BaCaZnS3 in Cmcm, neutral Zn vacancy, 36-atom cell | r2SCAN | net spin magnetisation per cell 1.984 μ_B | largest on-site spin moment 0.594 μ_B
L12 Pt3Sn in Pm-3m, Ru substituting for Sn, 1 in 8 | r2SCAN (remark: doubtful) | net spin magnetisation per cell 5.187 μ_B
c-BN, copper incorporated on the boron sublattice, 1-in-27 replacement | AM05 (remark: doubtful: the moment doesn't fit the electron count, so bands are partly filled on this k-mesh) | net spin magnetisation per cell 0.790 μ_B | largest on-site spin moment 0.239 μ_B
barium silver fluoride BaAgF$_{5}$ in P$\bar{1}$, neutral missing F atom (VF) (site 2 of 5), simulation box of 28 atoms | r2SCAN | net spin magnetisation per cell 1 μ_B | largest on-site spin moment 0.513 μ_B
hafnium titanium vanadium selenide Hf$_{2}$TiV$_{2}$Se$_{10}$ in P$\bar{3}$m1, neutral Li interstitial defect (Li$_\text{i}$), simulation box of 45 atoms | HSE06+D3(BJ) | net spin magnetisation per cell 7.524 μ_B | largest on-site spin moment 1.794 μ_B
fergusonite lutetium orthoniobate, Ge on the Nb site (GeNb), substitution level 1/4 | WC | net spin magnetisation per cell 0.999 μ_B | largest on-site spin moment 0.186 μ_B
dimagnesium titanate in Pbam, vanadium on the Ti site, substitution level 1/4 | r2SCAN+D3(BJ) | net spin magnetisation per cell 1 μ_B | largest on-site spin moment 0.835 μ_B
copper titanium oxide Cu$_{2}$Ti$_{3}$O$_{8}$ in C2/m, neutral missing Ti atom (VTi) (site 2 of 2), simulation box of 26 atoms | PBEsol (remark: not the ground state; doubtful: the moment doesn't fit the electron count, so bands are partly filled on this k-mesh) | net spin magnetisation per cell 2.242 μ_B | largest on-site spin moment 0.467 μ_B
scandium orthoaluminate perovskite in Pnma, Ge on the Al site (GeAl), with 12.5% germanium | r2SCAN | net spin magnetisation per cell 1 μ_B | largest on-site spin moment 0.276 μ_B
strontium ruthenium aluminum oxide SrRuAlO$_{6}$ in P312, neutral interstitial Sr (Sr$_\text{i}$), simulation box of 27 atoms | r2SCAN | net spin magnetisation per cell 5 μ_B | largest on-site spin moment 1.010 μ_B
cupric molybdate-III, Sb on the Cu site (SbCu), substitution level 1/4 | r2SCAN (remark: not the ground state) | net spin magnetisation per cell 0.000 μ_B | largest on-site spin moment 0.000 μ_B
silicon(IV) sulfide in P2$_{1}$/c, Ga on the Si site (GaSi), substitution level 1/12 | r2SCAN+D3(BJ)-ATM | net spin magnetisation per cell 1 μ_B | largest on-site spin moment 0.124 μ_B